When (cyclopentadienyl)tris(dimethylamido)hafnium adsorbed on a full inhibitor layer of trimethoxy(phenyl)silane (bound by SiPh(OMe)3 + H* → SiC8H11O2* + CH4O; 2.5 per nm²), less one molecule per cell, on amorphous HfO₂ film surface with an areal OH density of 6.7/nm² (1.19 nm² cell) is calculated with r2SCAN+rVV10 (remark: one patch of a glass that a learned potential made; the reference layer relaxed to a lower form), the nearest-neighbour distance from the molecule's Hf to inhibitor H is 3.24 Å, the h(Hf) of the precursor above the uppermost heavy atom of the unperturbed layer is 0.1 Å and the sum of the Bader net atomic charges over the adsorbed molecule is 0.02 e.